DFT results

When LiBaInO3 (space group P21/m, No. 11) is calculated with r²SCAN, the energy offset between the first and second valence bands is 0.00 eV. We ran r²SCAN on KLiBeCl4 (space group P21/m, No. 11) and found that its energy offset between the first and second valence bands is 0.44 eV. When Mg2TeS (space group I-42d, No. 122) is calculated with r2SCAN+rVV10, the energy offset between the first and second valence bands is 0.10 eV. When Cs2KGaI4 (space group P2/m, No. 10) is calculated with r2SCAN+rVV10, the energy offset between the first and second valence bands is 0.77 eV. We ran r²SCAN on CaAlTaO5 (space group P21/c, No. 14) and found that its energy offset between the first and second valence bands is 0.00 eV. We ran r2SCAN+rVV10 on NaBrO2·3H2O (space group P-1) and found that its energy offset between the first and second valence bands is 0.19 eV. When C13H9AuCl3N (space group P-1, No. 2) is calculated with r2SCAN+rVV10, the energy offset between the first and second valence bands is 0.00 eV. When FrRb2At3 (space group P-3m1, No. 164) is calculated with r2SCAN+rVV10, the energy offset between the first and second valence bands is 0.00 eV. When RaAl2O(BO3)2 (space group R32) is calculated with r²SCAN, the energy offset between the first and second valence bands is 0.11 eV. When C14H15NO3S (space group P21) is calculated with r2SCAN+rVV10, the energy offset between the first and second valence bands is 0.06 eV. When SrCuScS3 (space group C2/m, No. 12) is calculated with r²SCAN, the energy offset between the first and second valence bands is 0.26 eV. When InGaMo2O8 (space group P-3m1, No. 164) is calculated with r2SCAN+U, the energy offset between the first and second valence bands is 1.00 eV.